La<sub>3</sub>NiGeS<sub>7</sub> in #1 was studied in DFT-r2SCAN, where its mean electron effective mass equals 15.00 electron masses.
Within r2SCAN+rVV10, CdSe in #59 is found to have a mean electron effective mass of 0.14 electron masses. In the lab, CdSe (phase not stated) shows an electron mass of 0.13 m_e (300 K, zincblende and wurtzite not distinguished).
Rb2TlAlF6 in Fm-3m was studied in DFT-r2SCAN, where its mean electron effective mass equals 1.40 electron masses.
Within r2SCAN+rVV10, C7H8N2O2 in Cc is found to have a mean electron effective mass of 3.60 electron masses.
Within r2SCAN+rVV10, C<sub>4</sub>H<sub>8</sub>N<sub>2</sub>O<sub>2</sub> in #61 is found to have a mean electron effective mass of 14.00 electron masses.
C<sub>8</sub>H<sub>7</sub>NS in #4 was studied in r2SCAN+rVV10, where its mean electron effective mass equals 2.50 electron masses.
Within DFT-r2SCAN, Na<sub>2</sub>S in #194 is found to have a mean electron effective mass of 0.28 electron masses.
TiV<sub>2</sub>Se<sub>4</sub> in #43 was studied in DFT-r2SCAN, where its mean electron effective mass equals 2.40 electron masses.
YBi<sub>3</sub>O<sub>4</sub>Cl<sub>4</sub> in #25 was studied in r2SCAN+rVV10, where its mean electron effective mass equals 0.35 electron masses.
Within DFT-r2SCAN, K<sub>2</sub>MgH<sub>4</sub> in #139 is found to have a mean electron effective mass of 0.48 electron masses.
CsCu(BF<sub>4</sub>)<sub>2</sub> in #148 was studied in DFT-r2SCAN, where its mean electron effective mass equals 0.72 electron masses.
C2H6PONSCl2 in P-1 was studied in r2SCAN+rVV10, where its mean electron effective mass equals 1.90 electron masses.